Simulation summary

[r²SCAN ΔSCF] m-HfO2, pair made of a Nb atom occupying a Hf lattice site and a Sr atom occupying a Hf lattice site, charge -1, atom: Nb with 7 O at 1.87 to 2.29 Å, part of the defect (remark: such values missed their lab check, which had only other elements): Nb 3d BE shift referenced to the niobium-on-hafnium defect with charge +1 = -0.65 eV, Nb 3d initial-state CLS vs. Nb_Hf (q = +1) = -0.70 eV, final-state contribution to the Nb 3d core-level shift relative to Nb on the Hf site in charge state +1 = 0.05 eV